Calculated properties

Task: estimate the PBEsol+DMFT result for CdPdPtSc (I-4m2).
Answer: max. long-lived d moment (PM state) 0.000 μB, max. instantaneous d moment 0.672 μB and quasiparticle mass enhancement 1.005

Task: estimate the PBEsol+DMFT result for N2TiV (R-3m) (1/1 superlattice).
Answer: max. long-lived d moment (PM state) 0.723 μB, max. instantaneous d moment 1.927 μB and quasiparticle mass enhancement 1.806